Computed values

We ran r2SCAN on CdHgO$_{2}$ (No. 12) and found that its phonon free energy F$_{ph}$(50 K) is 46 meV/atom, its phonon free energy F$_{ph}$(100 K) is 41 meV/atom, its phonon free energy F$_{ph}$(200 K) is 23 meV/atom, its phonon free energy F$_{ph}$(298 K) is -5 meV/atom, its phonon free energy F$_{ph}$(600 K) is -129 meV/atom and its phonon free energy F$_{ph}$(1000 K) is -351 meV/atom. We ran r²SCAN+U on MgFeCrO4 (Imma) and found that its phonon free energy F$_{ph}$(50 K) is 73 meV/atom, its phonon free energy F$_{ph}$(100 K) is 73 meV/atom, its phonon free energy F$_{ph}$(200 K) is 67 meV/atom, its phonon free energy F$_{ph}$(298 K) is 55 meV/atom, its phonon free energy F$_{ph}$(600 K) is -17 meV/atom and its phonon free energy F$_{ph}$(1000 K) is -167 meV/atom. We ran r²SCAN+rVV10 on PdS2 (C2/m) and found that its phonon free energy F$_{ph}$(50 K) is 42 meV/atom, its phonon free energy F$_{ph}$(100 K) is 39 meV/atom, its phonon free energy F$_{ph}$(200 K) is 24 meV/atom, its phonon free energy F$_{ph}$(298 K) is -1 meV/atom, its phonon free energy F$_{ph}$(600 K) is -117 meV/atom and its phonon free energy F$_{ph}$(1000 K) is -330 meV/atom. When KNdGeS4 (P21) is calculated with r²SCAN+rVV10, the phonon free energy F$_{ph}$(50 K) is 35 meV/atom, the phonon free energy F$_{ph}$(100 K) is 31 meV/atom, the phonon free energy F$_{ph}$(200 K) is 12 meV/atom, the phonon free energy F$_{ph}$(298 K) is -17 meV/atom, the phonon free energy F$_{ph}$(600 K) is -149 meV/atom and the phonon free energy F$_{ph}$(1000 K) is -382 meV/atom. We ran r2SCAN on F$_{3}$In$_{2}$ (No. 12) and found that its phonon free energy F$_{ph}$(50 K) is 33 meV/atom, its phonon free energy F$_{ph}$(100 K) is 28 meV/atom, its phonon free energy F$_{ph}$(200 K) is 7 meV/atom, its phonon free energy F$_{ph}$(298 K) is -24 meV/atom, its phonon free energy F$_{ph}$(600 K) is -161 meV/atom and its phonon free energy F$_{ph}$(1000 K) is -403 meV/atom. When GeO$_{8}$Sn$_{3}$ (No. 71) is calculated with r2SCAN, the phonon free energy F$_{ph}$(50 K) is 74 meV/atom, the phonon free energy F$_{ph}$(100 K) is 73 meV/atom, the phonon free energy F$_{ph}$(200 K) is 66 meV/atom, the phonon free energy F$_{ph}$(298 K) is 52 meV/atom, the phonon free energy F$_{ph}$(600 K) is -26 meV/atom and the phonon free energy F$_{ph}$(1000 K) is -183 meV/atom. When P$_{2}$Sr (No. 14) is calculated with r2SCAN, the phonon free energy F$_{ph}$(50 K) is 37 meV/atom, the phonon free energy F$_{ph}$(100 K) is 33 meV/atom, the phonon free energy F$_{ph}$(200 K) is 15 meV/atom, the phonon free energy F$_{ph}$(298 K) is -14 meV/atom, the phonon free energy F$_{ph}$(600 K) is -142 meV/atom and the phonon free energy F$_{ph}$(1000 K) is -371 meV/atom. We ran r²SCAN+rVV10 on AuF$_{6}$Pd (No. 2) and found that its phonon free energy F$_{ph}$(50 K) is 51 meV/atom, its phonon free energy F$_{ph}$(100 K) is 48 meV/atom, its phonon free energy F$_{ph}$(200 K) is 34 meV/atom, its phonon free energy F$_{ph}$(298 K) is 11 meV/atom, its phonon free energy F$_{ph}$(600 K) is -98 meV/atom and its phonon free energy F$_{ph}$(1000 K) is -300 meV/atom. We ran r2SCAN on Rb$_{3}$NpO$_{4}$(OH)$_{2}$·3H$_{2}$O (No. 15) and found that its phonon free energy F$_{ph}$(50 K) is 150 meV/atom, its phonon free energy F$_{ph}$(100 K) is 147 meV/atom, its phonon free energy F$_{ph}$(200 K) is 135 meV/atom, its phonon free energy F$_{ph}$(298 K) is 116 meV/atom, its phonon free energy F$_{ph}$(600 K) is 30 meV/atom and its phonon free energy F$_{ph}$(1000 K) is -129 meV/atom. When Br$_{5}$Cs$_{3}$Cu$_{2}$ (No. 62) is calculated with r²SCAN+rVV10, the phonon free energy F$_{ph}$(50 K) is 13 meV/atom, the phonon free energy F$_{ph}$(100 K) is 2 meV/atom, the phonon free energy F$_{ph}$(200 K) is -36 meV/atom, the phonon free energy F$_{ph}$(298 K) is -85 meV/atom, the phonon free energy F$_{ph}$(600 K) is -280 meV/atom and the phonon free energy F$_{ph}$(1000 K) is -599 meV/atom. When BiMnSe2Br (Pnma) is calculated with r²SCAN+rVV10, the phonon free energy F$_{ph}$(50 K) is 20 meV/atom, the phonon free energy F$_{ph}$(100 K) is 13 meV/atom, the phonon free energy F$_{ph}$(200 K) is -14 meV/atom, the phonon free energy F$_{ph}$(298 K) is -54 meV/atom, the phonon free energy F$_{ph}$(600 K) is -218 meV/atom and the phonon free energy F$_{ph}$(1000 K) is -496 meV/atom. We ran r²SCAN+rVV10 on CsPrTe$_{3}$Zn (No. 63) and found that its phonon free energy F$_{ph}$(50 K) is 15 meV/atom, its phonon free energy F$_{ph}$(100 K) is 7 meV/atom, its phonon free energy F$_{ph}$(200 K) is -26 meV/atom, its phonon free energy F$_{ph}$(298 K) is -71 meV/atom, its phonon free energy F$_{ph}$(600 K) is -252 meV/atom and its phonon free energy F$_{ph}$(1000 K) is -553 meV/atom.